First-principles data

* CaLa2Ni4Ga2 (space group C2/m), (010) surface, film thickness 8.3 Å: r²SCAN mean distance to the closest neighbouring atom 2.498 Å, film thickness (nucleus to nucleus) 6.691 Å, closest atom–atom distance 2.326 Å
* LaCuO3 (space group Ama2), (010) surface, film thickness 12.7 Å: HSE mean distance to the closest neighbouring atom 1.938 Å, film thickness (nucleus to nucleus) 10.54 Å, closest atom–atom distance 1.790 Å
* YScGa, thin film exposing the (100) face, ~8 Å thick, indexed on the ordered crystal's axes, outermost Ga replaced by In: GGA-PBEsol mean distance to the closest neighbouring atom 2.898 Å, vertical distance between the top and bottom atoms 7.406 Å, first-neighbor distance from a substitutional site to the film's host atoms 2.902 Å
* double perovskite La2ZnIrO6, (010) surface, film thickness 8.6 Å: HSE mean distance to the closest neighbouring atom 2.053 Å, film thickness (nucleus to nucleus) 7.722 Å, closest atom–atom distance 1.910 Å
* Rb5AgAs2 (space group R-3m), (11-20) surface, film thickness 8.9 Å: HSE mean distance to the closest neighbouring atom 3.108 Å, film thickness (nucleus to nucleus) 6.885 Å, closest atom–atom distance 2.526 Å
* TiCo4Ge6, (100) film, about 9 Å thick (on the ordered crystal's own axes), with Ir for the outermost Co: GGA-PBEsol mean distance to the closest neighbouring atom 2.341 Å, vertical distance between the top and bottom atoms 8.535 Å, first-neighbor distance from a substitutional site to the film's host atoms 2.347 Å
* ZrPd5Zn4 (space group P4/mmm), (110) surface, 8.5 Å film: r²SCAN mean distance to the closest neighbouring atom 2.621 Å, film thickness (nucleus to nucleus) 6.670 Å, closest atom–atom distance 2.561 Å
* ZrTi4Fe5 (space group P4/mmm), (110) surface, 4.2 Å film: r²SCAN (remark: doubtful) mean distance to the closest neighbouring atom 2.446 Å, film thickness (nucleus to nucleus) 2.637 Å, closest atom–atom distance 2.386 Å
* SrSnS3 (space group R-3), (11-20) surface, film thickness 13.6 Å: r²SCAN mean distance to the closest neighbouring atom 2.594 Å, film thickness (nucleus to nucleus) 12.79 Å, closest atom–atom distance 2.410 Å
* CaNi4Si6 (space group I-42m), (001) surface, film thickness 4.2 Å: r²SCAN mean distance to the closest neighbouring atom 2.357 Å, film thickness (nucleus to nucleus) 3.461 Å, closest atom–atom distance 2.306 Å
* TiZnBi, thin film exposing the (001) face, ~14 Å thick ({001} of the parent tetragonal lattice), outermost Bi replaced by As: GGA-PBEsol mean distance to the closest neighbouring atom 2.729 Å, vertical distance between the top and bottom atoms 10.31 Å, first-neighbor distance from a substitutional site to the film's host atoms 2.703 Å
* Hf5AlPb2 (space group I4/mcm), (101) surface, film thickness 12.3 Å: r²SCAN mean distance to the closest neighbouring atom 2.867 Å, film thickness (nucleus to nucleus) 11.12 Å, closest atom–atom distance 2.753 Å